Calculated properties

| compound | space group | case | method | remark | ΔE<sub>f</sub> [eV] |
|---|---|---|---|---|---|
| Ca3Pt3Cu | Cmcm | neutral Cu vacancy, 42-atom cell, from the pure elements | r²SCAN | - | 0.9 |
| ordered Sc<sub>0.5</sub>In<sub>0.5</sub>N | P4mm, tetragonal | neutral V<sub>In</sub> (site 2 of 3), pure-element reservoirs, 48-atom supercell | r²SCAN | doubtful: a missing or small moment may come from starting with too little spin, or none | 4.9 |
| CaY2HfP4 | P2/m | neutral Y vacancy (site 2 of 2), 32-atom cell, from the pure elements | HSE | doubtful: it includes the strain energy of another functional's geometry | 8.3 |
| Si<sub>5</sub>C | P2/m, monoclinic | neutral Si<sub>i</sub>, 24-site supercell, μ_C at the C-rich limit | PET-OMat-S (machine-learned potential) | - | 1.7 |
| Ta<sub>2</sub>NbW<sub>5</sub> | Pmm2, orthorhombic | neutral W<sub>Ta</sub> (12-fold site), pure-element reservoirs, 32-atom supercell | PET-MAD-S 1.6 (machine-learned potential) | - | 0.0 |
| CaRh<sub>2</sub>O<sub>6</sub> | P-31m, trigonal | neutral V<sub>Rh</sub>, pure-element reservoirs, 27-atom supercell | GGA-PBEsol | doubtful | 6.0 |
| Sr<sub>8</sub>BiSb<sub>5</sub> | I-4, tetragonal | neutral O<sub>i</sub>, pure-element reservoirs, 28-atom supercell | r²SCAN | doubtful: a reported test of magnetic order or of stability may not show what is said of it | -2.9 |
| BaPd2Bi3 | R-3m | neutral H interstitial, 24-atom cell, from the pure elements | GGA-PBEsol | - | 1.2 |
| Ti<sub>3</sub>SiO<sub>8</sub> | Cm, monoclinic | neutral Ti<sub>i</sub>, pure-element reservoirs, 36-atom supercell | r2SCAN+D3(BJ) | doubtful: it includes the strain energy of another functional's geometry | -0.6 |
| Cd3Hg4ZnTe8 | Pm | neutral Cd vacancy (site 3 of 3), 32-atom cell, from the pure elements | HSE | doubtful: it includes the strain energy of another functional's geometry | 3.0 |
| Ca5Ag2Al | Fmmm | neutral Al vacancy, 32-atom cell, from the pure elements | GGA-PBEsol | - | 1.0 |
| MgPb<sub>3</sub>S<sub>4</sub> | C2/m, monoclinic | neutral V<sub>Pb</sub> (site 3 of 3), pure-element reservoirs, 48-atom supercell | HSE | doubtful: it includes the strain energy of another functional's geometry | 2.2 |
| YZr<sub>5</sub>N<sub>6</sub> | C2/m, monoclinic | neutral V<sub>Zr</sub> (site 2 of 3), pure-element reservoirs, 36-atom supercell | r2SCAN+rVV10 | doubtful: it includes the strain energy of another functional's geometry | 3.1 |
| In<sub>7</sub>GaSe<sub>6</sub>S<sub>2</sub> | P1, triclinic | neutral Ga<sub>In</sub> (site 6 of 7), pure-element reservoirs, 32-atom supercell | SCAN+rVV10 | doubtful: it includes the strain energy of another functional's geometry | 0.2 |
| anti-rutile dititanium nitride | - | neutral V<sub>Ti</sub>, 24-site supercell, μ_Ti at the Ti-rich limit | GGA-PBEsol | - | 4.1 |
| FeCo<sub>2</sub>PtNi<sub>4</sub> | P4mm, tetragonal | neutral Pt<sub>Ni</sub> (next to 4 Co, 4 Ni and 4 Pt), pure-element reservoirs, 32-atom supercell | GGA-PBEsol | - | 0.3 |